Q: What does r2SCAN+rVV10 give for P63mc BeO(11-20) on I23 Bi12GeO20(100)?
A: The minimum distance across the interface d$_{min}$ is 1.60 Å.

Q: What does r2SCAN+rVV10 with HSE06 band edges give for tetragonal AgTaF$_6$(001) with a fcc Pt(100) overlayer, fit 3 (remark: this method failed a lab check: a barrier's change between two metals on one substrate)?
A: The electron barrier height is 3.20 eV and the hole barrier height is 2.00 eV.

Task: estimate the r2SCAN+rVV10 with HSE06 band edges result for rhombohedral RbYS$_2$(10$\bar{1}$4) with a cubic PdCu$_3$(110) overlayer (remark: this method failed a lab check: a barrier's change between two metals on one substrate).
Answer: electron barrier height 0.793 eV and hole barrier height 2.43 eV

Task: estimate the r2SCAN+U result for orthorhombic Ni$_2$GaO$_5$B(201) (space group Pbam) (remark: may be polar).
Answer: surface formation energy 1.34 J/m²